We ran r2SCAN+rVV10 on Y4TeSe5 in C2/m and found that its ΔEf is -2.01 eV atom⁻¹.